At the DFT (PBEsol) level, PbZn3Se2STe in Cm shows an elastic Debye temperature of 196.9 K.
At the DFT (PBEsol) level, Re3Se4Te2 in P-3m1 (remark: doubtful) shows a spin polarisation near the Fermi level of 72.22 % and a largest spin moment on one atom of 0.986 μB.